Computed values

With DFT (PBEsol), we obtain for MgCdZn8Se10 in P3m1, no. 156 ((10-10) biaxial strain, ε = +1.5%) an average electron effective mass of 0.09 mₑ.
Calculations on YSc2AlN4 in Cm, no. 8 ((100) biaxial strain, ε = +0.75%) with r2SCAN+rVV10 yield a theoretical VBM–CBM gap of 0.8 eV.